Simulation summary

At the hybrid DFT (HSE06) level, the complex formed by a vacancy on the S sublattice and H in an interstitial position (V_S–Hᵢ) in zincblende ZnS shows a (3+/+) transition level above the valence band of 0.24 eV, a (3+/+) transition level below the conduction band of 3.13 eV, a (+/-) transition level above the valence band of 2.54 eV and a (+/-) transition level below the conduction band of 0.84 eV.
At the hybrid DFT (HSE06) level, the complex formed by a Si atom occupying a Ga lattice site and a vacancy on the P sublattice (Si_Ga–V_P) in zincblende GaP (space group F-43m, no. 216) (remark: Si_Ga–v_P can rearrange into a lower defect) shows a total magnetic moment in charge state +2 of 0 Bohr magnetons, a total magnetic moment in charge state 0 of 0 Bohr magnetons and a total magnetic moment in charge state -1 of 1 Bohr magnetons.
According to r2SCAN+rVV10 with HSE06 band edges, a Li atom occupying an Ag lattice site (Li_Ag) in AgAuCl₄ (space group C2/c, no. 15) has a (+/0) donor level above the valence band of 0.23 eV and a (+/0) donor level below the conduction band of 1.55 eV.
At the DFT (r2SCAN) level, a dilute Zr solute on Mn's site in ζ-Mn2N (space group Pbcn) (remark: with a chemical potential of -0.04 eV for the replaced atom) shows an enthalpy of solution from the pure element of -0.94 eV.
According to DD-RSH-CAM, a Sn atom occupying a W lattice site (Sn_W) in 2H-WSe₂ (space group P6₃/mmc, no. 194) has an E_ZPL (electron capture, initial charge 0) of 0.90 eV, a Franck–Condon shift for electron capture at charge 0 of 0.06 eV, a free-to-bound emission peak (radiative electron capture, initial q = 0) of 0.85 eV and a PL band width W(300 K) for electron capture by the 0 state of 0.13 eV.
At the r2SCAN+U level, a random alloy of In₁.₇₅V₀.₂₅O₃ (space group R-3c, no. 167) shows a cell volume per atom of 12.4 Å³/atom.
At the r2SCAN+rVV10 level, Sc₂S₂BrCl (space group Pmm2, no. 25) shows a cell volume per atom of 24.1 Å³/atom.
At the DFT (r2SCAN) level, the (11-2) surface plane of BaCr(PO₄)₂ (space group C2/m, no. 12) (O-terminated, with O and 2 O beneath) shows a Δz of surface O (positive away from the slab center) of -0.16 angstrom.